First-principles data

Task: estimate the DFT-r2SCAN result for Cs3Co2NbN4 (P-1).
Answer: atomic volume 23.1 Å³/atom

Task: estimate the DFT-r2SCAN result for Bi2Ni2O7 (Fd-3m).
Answer: atomic volume 11.6 Å³/atom

Task: estimate the DFT-r2SCAN result for HfZr35Ni11N12Po (P1).
Answer: atomic volume 16.4 Å³/atom

Q: What does DFT-r2SCAN give for Y3O (P6322)?
A: The atomic volume is 23.4 Å³/atom.

Task: estimate the r2SCAN+rVV10 result for ZnBe4Se5 (C2).
Answer: atomic volume 18.1 Å³/atom

Q: What does r2SCAN+rVV10 give for Zn2P2S6 (C2/c)?
A: The atomic volume is 22.1 Å³/atom.

Q: What does DFT-r2SCAN give for Li3CoSn2O8 (P-1)?
A: The atomic volume is 10.9 Å³/atom.

Q: What does DFT-r2SCAN give for CrRe3N2 (P-6m2) (spin-restricted)?
A: The atomic volume is 10.8 Å³/atom.